Computed values

- KAgNpS₃ (space group Cmcm): r²SCAN shifted to the HSE06 gap n_∞ 2.40, electronic contribution to the dielectric constant 5.74, index of refraction at 589 nm 2.82, static electronic birefringence 0.322, Δn at 589 nm 0.742, optical absorption edge at 1 μm⁻¹ (direct transitions only) 2.06 eV
- Li₄PtSiO₆ (space group C2): r²SCAN shifted to the HSE06 gap n_∞ 2.01, electronic contribution to the dielectric constant 4.04, index of refraction at 589 nm 2.06, static electronic birefringence 0.175, Δn at 589 nm 0.200, Abbe no. 28
- CuFeF6 (space group R-3): r²SCAN+U shifted to the HSE06 gap n_∞ 1.86, electronic contribution to the dielectric constant 3.46, index of refraction at 589 nm 2.01, static electronic birefringence 0.030, Δn at 589 nm 0.042, Abbe no. 6.1
- Dy₃FeGaSe₇ (space group P6₃): r²SCAN shifted to the HSE06 gap n_∞ 2.61, electronic contribution to the dielectric constant 6.80, index of refraction at 589 nm 2.76, static electronic birefringence 0.053, Δn at 589 nm 0.078, optical absorption edge at 1 μm⁻¹ (direct transitions only) 2.55 eV